{"compound": "single N-for-O substitution in an amorphous oxide with cation composition In:Ga:Zn = 5:1:3", "system": "site: O, original bond lengths: O–Zn 1.90 and 2.10 Å, O–In 2.11 and 2.15 Å", "method": "HISS", "remark": "a learned potential made the glass; not checked against measurements, and a related check on crystals missed; a single hole may be bound too weakly; one site in one model", "effective Hubbard correlation energy U of the defect [eV]": 0.13}